Computed values

Within DFT-PBEsol, substitutional B on the Si site (BSi) in C2 Nb1 Si1 in R3m (1 of 7 replaced) is found to have a density of states within about 0.4 eV of the Fermi energy of 0.383 states/eV per atom. Within DFT-PBEsol, Al substituting for Si (site 2 of 4) in Zr3TiSi4 in Pm (1 in 16) is found to have a density of states within about 0.4 eV of the Fermi energy of 0.356 states/eV per atom. Within DFT-r2SCAN, a neutral V-on-Si antisite (9-fold site) in VPt2Si3 in Pmc21 (24-atom cell) is found to have a density of states within about 0.4 eV of the Fermi energy of 0.312 states/eV per atom. A neutral Ga-on-N antisite (GaN) (site 3 of 4) in Ga3 N2 P1 in P3m1 (36-atom host supercell) was studied in DFT-PBE (remark: doubtful), where its density of states within about 0.4 eV of the Fermi energy equals 0.193 states/eV per atom. Sn substituting for Si (next to 4 Co, 2 Ni and 2 Si) in CoNiSi2 in Pmc21 (1 in 16) was studied in DFT-PBEsol, where its density of states within about 0.4 eV of the Fermi energy equals 0.336 states/eV per atom. Within DFT-PBE, a neutral Nb-on-Ta antisite (Nb_Ta) (site 1 of 2) in Nb1 O8 Ta2 V1 in Cmm2 (24-atom host supercell) is found to have a density of states within about 0.4 eV of the Fermi energy of 0.436 states/eV per atom, a spin polarisation near the Fermi level of 34.75 %, a cell spin magnetic moment of 6.377 μ_B and a maximum local spin moment of 2.177 μ_B. Within DFT-PBE, B2 N1 P1 in P4/mmm is found to have a density of states within about 0.4 eV of the Fermi energy of 0.330 states/eV per atom and a max. Γ phonon freq. (computed cell) of 653.3 cm-1. A neutral native P interstitial (P_i) in P3 Sn1 in R-3m (32-atom host supercell) was studied in DFT (LDA), where its density of states within about 0.4 eV of the Fermi energy equals 0.258 states/eV per atom.